Calculated properties

B<sub>x</sub>In<sub>1−x</sub>P (x = 0.933) (P6<sub>3</sub>mc, no. 186), random alloy / r2SCAN / mixing energy 119.1 meV/atom / interaction parameter 3.830 eV per shared site / density 3.26 g/cm³ / volume above Vegard's law 0.2 %
Zn<sub>x</sub>Mg<sub>1−x</sub>GeO<sub>3</sub> (x = 0.625) (R-3, no. 148), random alloy / r2SCAN / mixing energy -1.0 meV/atom / interaction parameter -0.021 eV per shared site / density 5.78 g/cm³ / volume above Vegard's law 0.0 %
Pb<sub>x</sub>Zn<sub>1−x</sub>Te (x = 0.733) (Fm-3m, no. 225), random alloy / r2SCAN+rVV10 (remark: The cell didn't keep the structure that is given, since its atoms moved up to 1.1 Å from their sites, so its values are those of a distorted form) / mixing energy 20.1 meV/atom / interaction parameter 0.206 eV per shared site / density 7.56 g/cm³ / volume above Vegard's law 5.5 %
Ba4GeAs2P2 (P-43n), random alloy / r2SCAN+rVV10 / mixing energy 1.9 meV/atom / interaction parameter 0.017 eV per shared site / density 4.76 g/cm³ / volume above Vegard's law 0.0 %